Task: estimate the LDA result for NbTaLi2O6 in C2, #5 (remark: doubtful).
Answer: directionally averaged hole effective mass (harmonic mean) 1.429 m_e